gaseous Co(CO)(NO)(SMe2), name: carbonyl(dimethyl sulfide)(nitrosyl)cobalt by G0W0@ωB97X-D3(BJ)//ωB97X-D3(BJ) (remark: not checked against measurements; spin-contaminated) => binding energy of occupied level 19 counted down from the HOMO, degenerate levels counted once 15.2 eV, binding energy of occupied level 20 counted down from the HOMO, degenerate levels counted once 15.4 eV, binding energy of occupied level 21 counted down from the HOMO, degenerate levels counted once 15.5 eV, binding energy of occupied level 22 counted down from the HOMO, degenerate levels counted once 15.5 eV, binding energy of occupied level 23 counted down from the HOMO, degenerate levels counted once 15.6 eV, binding energy of occupied level 24 counted down from the HOMO, degenerate levels counted once 16.1 eV
gaseous Ti(C5Me5)(OMe), name: methoxo(pentamethylcyclopentadienyl)titanium by G0W0@ωB97X-D3(BJ)//ωB97X-D3(BJ) (remark: not checked against measurements) => binding energy of occupied level 19 counted down from the HOMO, degenerate levels counted once 22.8 eV, binding energy of occupied level 20 counted down from the HOMO, degenerate levels counted once 24.2 eV, binding energy of occupied level 21 counted down from the HOMO, degenerate levels counted once 26.7 eV, binding energy of occupied level 22 counted down from the HOMO, degenerate levels counted once 29.2 eV